Crystal & Space group & Case & Theory & n$_{film}$(248 nm) & Imaginary refractive index k of the film at 248 nm \\
\hline
Ti$_{6}$Sr$_{2}$O$_{13}$ & No. 12 & gap: own, wavelength: 248, period: 100, width: 30, height: 150 & r2SCAN, with independent particles & 2.74 & 1.06 \\
HfSc$_{2}$Se$_{4}$ & No. 65 & gap: HSE06, wavelength: 248, period: 100, width: 30, height: 225 & r2SCAN, with independent particles & 2.72 & 1.39 \\
Li2Ba6Zn & Fmmm & gap: HSE06, wavelength: 248, period: 100, width: 30, height: 150 & r2SCAN, with independent particles & 0.74 & 1.35 \\
inverse spinel Fe$_{2}$NiO$_{4}$ & No. 74 & gap: G0W0, wavelength: 248, period: 100, width: 30, height: 150 & r2SCAN+U with the gap of VASP's G0W0@r2SCAN, with independent particles & 2.09 & 1.23 \\
Bi$_{3}$SnZnLa$_{2}$ & No. 115 & gap: HSE06, wavelength: 248, period: 100, width: 30, height: 150 & PBEsol, with independent particles & 1.29 & 2.67 \\
MnCa$_{2}$O$_{4}$ & No. 139 & gap: own, wavelength: 248, period: 100, width: 30, height: 150 & r2SCAN with the gap of ABINIT's r2SCAN, with independent particles & 2.01 & 0.69 \\
delafossite FeCuO$_{2}$ & - & gap: own, wavelength: 248, period: 100, width: 30, height: 150 & r2SCAN+U, with independent particles & 2.26 & 1.61 \\
La2ZnFeO6 & R-3 & gap: G0W0, wavelength: 248, period: 100, width: 30, height: 150 & r2SCAN with the gap of VASP's G0W0@r2SCAN, with independent particles & 2.00 & 1.00 \\
ScIrO4 & P2/c & gap: HSE06, wavelength: 248, period: 100, width: 30, height: 150 & r2SCAN, with independent particles & 2.44 & 0.63 \\
ScFe$_{3}$Bi$_{4}$O$_{12}$ & No. 5 & gap: HSE06, wavelength: 248, period: 100, width: 30, height: 150 & r2SCAN with the gap of HSE06, with independent particles & 2.99 & 0.69 \\
Fe$_{3}$MnSi$_{4}$ & No. 146 & gap: HSE06, wavelength: 248, period: 100, width: 30, height: 125 & r2SCAN, with independent particles & 3.10 & 1.76 \\
Ba$_{8}$Sb$_{10}$O$_{27}$ & No. 146 & gap: own, wavelength: 248, period: 100, width: 30, height: 150 & r2SCAN, with independent particles & 2.18 & 0.80 \\